Computed values

Calculations on a C atom occupying an O lattice site paired with a P atom occupying a Si lattice site in alpha-quartz silica [#154] (charge +1, spin 1, about C1 symmetry, nucleus: O with 2 Si at 1.61 to 1.62 Å, 2.7 Å from the atom with the most spin) with HSE yield a ¹⁷O HFC principal value Aii (lowest in magnitude) of -7.76 MHz, a ¹⁷O A-tensor eigenvalue of intermediate magnitude of -8.74 MHz, a largest-magnitude principal value of the ¹⁷O hyperfine tensor of -15.4 MHz and a core contribution to the ¹⁷O Fermi contact term of 1.98 MHz.
Calculations on a Nb atom occupying a Hf lattice site in m-hafnium oxide (charge -1, spin 1, about C1 symmetry, nucleus: O with 3 Hf at 2.11 to 2.21 Å and 1 Nb at 2.26 Å, 2.26 Å from the atom with the most spin) with HSE yield a ¹⁷O HFC principal value Aii (lowest in magnitude) of 0.23 MHz, a ¹⁷O A-tensor eigenvalue of intermediate magnitude of 1.10 MHz, a largest-magnitude principal value of the ¹⁷O hyperfine tensor of 3.73 MHz and a core contribution to the ¹⁷O Fermi contact term of 0.61 MHz.